{"compound": "FeSb2 (iron antimonide)", "system": "(001)-oriented film, slab thickness of about 8 Å", "method": "rVV10", "magnetic moment [μB/atom]": 0.5}